gaseous SH(NEt2), name: (diethylamido)hydridosulfur by binary-encounter-Bethe (BEB) theory on G0W0 levels//ωB97X-D3(BJ) (remark: not checked against measurements) -> electron energy at the peak of the ionization cross section 71 eV
H-covered Ge(111), reaction Ga(CH3)3(g) + H* → Ga(CH3)2* + CH4(g) (exchange with a surface group; the two bonds swap partners) at a surface Ge atom, surface cell area 1.25 nm² by rev-vdW-DF2//r2SCAN+rVV10 (remark: not checked against measurements) -> activation barrier (from the adsorbed state) 0.89 eV, transition-state energy (relative to the separated reactants) 0.51 eV, reverse barrier (from the adsorbed products) 1.76 eV, overall barrier (largest rise from any state to a later one, desorption included) 0.89 eV
uncovered (110) face of tantalum, surface Ta atom (bonded to 10 Ta, and to O of the adsorbate; 0.1 Å above the adsorbate-free surface's top heavy atom; one of 2 alike) beside the adsorbed product of the step OMe* → H2C=O* + H* (earlier: OMe is adsorbed alone), adsorption density 0.81 nm⁻² by r2SCAN ΔSCF on r2SCAN+rVV10 geometries (remark: the product may have lower forms) -> core-level Ta 4f7/2 binding energy (from the Fermi level, calibrated to one measured line) 22.30 eV, core-level Ta 4f7/2 binding-energy shift (relative to the substrate's own line) 0.74 eV, initial-state part of the Ta 4f7/2 shift (relative to the substrate's own line) 0.79 eV, final-state (screening) part of the Ta 4f7/2 shift (relative to the substrate's own line) -0.05 eV
a-SiO2 terminated by OH at an areal density of 4.1 nm⁻², band of the O-H stretch of hydrogen-bonded OH bonded to Si (one mode per cell) at the reacting site after the step O-H* + (O)2Hf(NEtMe)2* → (O)3Hf(NEtMe)* + HNEtMe (earlier: Hf(NEtMe)4 binds at O-H and loses NEtMe as HNEtMe, then the grafted group loses NEtMe as HNEtMe to another O-H), 1.5 nm² supercell by r2SCAN+rVV10 (remark: not checked against measurements; one small patch, and a learned potential made the glass; the product may have lower forms) -> infrared intensity (per cell, field normal to the surface) 4.1 km/mol
thermal ALD of TiSi2 on Si/Ti-terminated C54-TiSi2(131) (axes a < b < c) from TiCpCl3, then SiH3Cl, doses: 10 Pa for 2 s then 100 Pa for 10 s, with 5 s purges by a mean-field microkinetic model on RPBE//rev-vdW-DF2 (worse than guessing on published processes) (remark: this model missed its lab check; the model has no sink for the precursor's carbon, so any that stays limits growth; saturation is unsure, as dense layers rebuild the surface; no growth of TiSi2, with solid SiC favoured; that may be false, as this functional puts deposition too far uphill; not yet steady) -> net Si growth per cycle (400 °C) 0.00 atoms/nm², net Ti growth per cycle (400 °C) 0.00 atoms/nm²
(1-102)-oriented α-phase Al2O3 (initially adsorbate-free) with 2 F substituted per O removed, at 6.6 O removed per nm², reaction O(surface) + F2(g) → 2 F(surface) + 1/2 O2(g), surface unit cell of 1.22 nm² by r2SCAN+rVV10 (remark: not checked against measurements; a rebuilt layer, which a real surface needn't reach) -> mean reaction energy (from zero up to this coverage) -5.39 eV
Zn4SeS3 (P-43m), N_{i} defect, ordered alloy by DD-RSH-CAM (remark: a lower state may be missing; this method missed its lab check on levels) -> zero phonon line (electron capture at charge +1) 2.34 eV, relaxation energy (electron capture at charge +1) 0.74 eV, mean phonon energy (electron capture at charge +1) 72 meV, classical barrier to nonradiative capture (electron capture at charge +1) 0.86 eV, emission peak if radiative (electron capture at charge +1) 1.59 eV, emission width at 300 K (electron capture at charge +1) 0.58 eV
gadolinium-doped Hf0.75Zr0.25O2 in the polar Pca2_1 phase, Gd on 12.5% of cation sites with compensating V_O on 3.12% of O sites, stress-free, one Hf21Zr7Gd4O62 SQS, monodomain, 1 = long axis, 3 = polarization direction with fluorite as the nonpolar reference by LDA (remark: not checked against measurements) -> piezoelectric constant e33 -0.92 C/m², piezoelectric constant e31 0.05 C/m², piezoelectric constant e32 -1.02 C/m², piezoelectric constant e15 0.25 C/m², piezoelectric constant e24 0.81 C/m²
beta-trisilicon tetranitride (P63/m), Ti_{Si}-C_{Si} pair, charge +1, spin 1/2, about C1 symmetry, nucleus: Si with 4 N at 1.72 to 1.73 Å, 1.72 Å from the atom with the most spin, the higher in isotropic coupling's size of 2 such by PBEsol on HSE06 geometries (remark: the isotropic part lacks core polarization) -> isotropic ²⁹Si hyperfine coupling a 25.3 MHz, axial ²⁹Si hyperfine coupling b (A∥ = a + 2b) 0.67 MHz
W(CH3)Cl5(ads) → WCl5(ads) + CH3(ads) on W(110) by r2SCAN+rVV10//rev-vdW-DF2 (remark: the same calculation in rev-vdW-DF2 missed its lab check; the path may rise further; the barrier may be far too high, as the path may not begin at the reactant's lowest pose; only an estimate, as no saddle converged) -> activation barrier from the adsorbed reactant 0.26 eV
a Ga vacancy near the interface of Al2SiO5 on GaN(0001), 3.5 Å into the GaN from interface 1, the Ga face, (0001), of GaN against Al2SiO5, at a site bonded to 4 N, Fermi level at the VBM of GaN, against α-Ga by HISS (remark: one site in one model; includes a wider rearrangement of the stack; a hybrid's energy for a metal is a doubtful reference; not checked against measurements) -> formation energy (charge +1) 5.41 eV
HfZrO4 (Pc), W on Hf's site next to a vacancy of Zr, polar orthorhombic phase, Hf and Zr in alternate (001) planes, charge -3, spin 1/2, about C1 symmetry, nucleus: W with 7 O at 1.77 to 2.50 Å, part of the defect and with the most spin by DD-PBE0 on HSE06 geometries (remark: transition-metal guests' couplings missed their lab check; much of the isotropic part may be the PAW potential's error; the PAW potential made test molecules' isotropic parts too large; the orbital term is left out, and may be large; the isotropic part lacks core polarization) -> isotropic ¹⁸³W hyperfine coupling a -178 MHz
gallium(III) nitride (GaN), Zn_{Ga}-Fe_{Ga} pair, charge -1, spin 5/2, about Cs symmetry, nucleus: Ga with 4 N at 1.91 to 1.96 Å, 3.16 Å from the atom with the most spin, mean of 2 alike by DD-PBE0 on HSE06 geometries (remark: the isotropic part lacks core polarization) -> isotropic ⁶⁹Ga hyperfine coupling a 9.68 MHz, axial ⁶⁹Ga hyperfine coupling b (A∥ = a + 2b) 1.40 MHz
mono-I-terminated Si(100)-(2×1) (one I bonded to each dimer atom), etch step (*Si)2(*SiI)SiI → the surface without it + SiI2(g) (SiI2 leaving, with its neighbour's I), surface unit cell of 1.18 nm² by HSE06-D3(BJ)//r2SCAN+rVV10 (remark: r2SCAN+rVV10 missed its lab check on barriers; for the first to leave a perfect terrace; includes the strain of a crowded layer; the product is barely a minimum; the saddle may be that of another motion) -> reverse barrier (from the adsorbed products) 0.00 eV
a-In–Ga–Zn–O with cation ratio In:Ga:Zn = 3:2:1, O atom (bonded to 2 In, 1 Ga and 1 Zn; 3.39 Å from the defect) at interstitial H (charge +1; as a hydroxyl; nearest metals Ga at 2.4 Å, In at 2.6 Å, Ga at 2.7 Å, Ga at 3.1 Å and Ga at 3.2 Å) by HSE06 on r2SCAN geometries (remark: such values missed their lab check; a learned potential made the glass; includes a lasting rearrangement of the glass; the sign means little, as η is near 1) -> quadrupole coupling C_Q of ¹⁷O -4.29 MHz
hydroxylated anatase TiO2(001), with 4.7 terminal OH per nm², reaction O-H* + O-Ti(NEt2)3* → (O)2Ti(NEt2)2* + HNEt2 (later ligand exchange; following O-H* + Ti(NEt2)4 → O-Ti(NEt2)3* + HNEt2; the grafted Ti is bonded to one O of the surface), 1.28 nm² cell by r2SCAN+rVV10 -> zero-point correction to the activation barrier (from an intermediate) -0.02 eV
β-gallia, Mo_{Ga} defect, Ga site with 6 O ligands, mean bond length 2.00 Å, net spin moment 2 μB when the charge is +1 and 3 μB when it is 0 by HISS (remark: such values missed their lab check) -> relaxation energy (charge +1, from the geometry of charge 0) 1.07 eV, Huang Rhys factor (charge +1, from the geometry of charge 0) 17, effective phonon energy (charge +1, along the +1/0 configuration coordinate) 57 meV, relaxation energy (charge 0, from the geometry of charge +1) 1.09 eV, Huang Rhys factor (charge 0, from the geometry of charge +1) 18, effective phonon energy (charge 0, along the +1/0 configuration coordinate) 54 meV
activated complex through which WOCl4 and Ga(CH3)3 exchange ligands in the gas phase to form WO(CH3)Cl3 and Ga(CH3)2Cl, spin multiplicity 1, reaction step 2/2 by ωB97X-D3(BJ) -> magnitude of the imaginary frequency 50 cm-1, total Hirshfeld charge on the first reactant's atoms -0.12 e
GaAlSb2 (P-4m2), Mo_{Ga} defect, ordered alloy by r2SCAN+rVV10 with HSE06 band edges (remark: a further charge may be stable; a charge may not be stable) -> lowest stable charge -1 e
cation-codoped polar orthorhombic ZrO2 containing Sc (12.5% of cation sites) and Mo (6.25% of cation sites), zero stress, one Zr26Sc4Mo2O64 SQS supercell, coherent switching path through the t-phase by r2SCAN+rVV10 (remark: not checked against measurements) -> switching barrier 21.0 meV per formula unit, energy of the reversed state relative to the start, with the dopants left in place 1.7 meV per formula unit, spontaneous polarization (half the charge switched along c) 48.9 μC/cm²
Mg-substituted 4H-SiC (P63mc, dopant concentration 7.6×10²⁰ cm⁻³, 1.56% of C positions), periodic array of neutral dopants, hexagonal site beside 4 Si, at the undoped r2SCAN lattice, site symmetry m, no SOC by HSE06 on r2SCAN geometries (remark: not checked against measurements; another form is close in energy, and other methods may prefer it) -> shift of the valence band edge on doping (aligned at the host's cores) -0.090 eV, spectral weight kept by the valence band edge 89 %, share of the valence band edge on Mg 0.3 %, spin splitting of the valence band edge (minority minus majority) 0.019 eV, shift of the conduction band edge on doping (aligned at the host's cores) 0.096 eV, spectral weight kept by the conduction band edge 84 %
HfO2/SiO2/Si(001), O atom (bonded to 1 Si at 1.61 Å and 2 Hf at 2.15 to 2.32 Å; 3.3 Å from the defect's centre; 0.4 Å into the amorphous HfO2 from the SiO2/HfO2 interface nearest the channel's lower face) at Si on Hf's site (charge 0; 1.9 Å into the amorphous HfO2 from the SiO2/HfO2 interface nearest the channel's lower face) in a stack by r2SCAN ΔSCF on HSE06 geometries (remark: atoms' shifts narrowly missed their lab check; one small model of the interface; includes a wider rearrangement of the stack) -> core-level O 1s binding-energy shift (relative to the same atom without the defect) -0.80 eV
anatase TiO2 with 1 In for Ti and 1 P for Ti in 16 formula units, lowest arrangement found, stress-free, space group Pm by r2SCAN+rVV10 (remark: not checked against measurements) -> shortest lattice constant 3.716 Å, middle lattice constant 3.835 Å, longest lattice constant 9.721 Å, volume per formula unit 34.64 Å³, largest displacement from an ideal site 0.62 Å
Si-Si bond cleavage in SiH(SiH3)2-SiH3 (a cluster model of silicon) by HF in aqueous solution, 6 extra explicit H2O, [etchant] = 1 M, direct route, no adduct by PBE0-D3(BJ)/SMD//B3LYP-D4 (remark: this method missed its lab check) -> Gibbs energy barrier at 25 °C (largest rise from the reactants or any minimum reached first) 128.0 kJ/mol, log10 of the Eyring rate per bond in s⁻¹ (25 °C, 1 mol/L of etchant) -9.6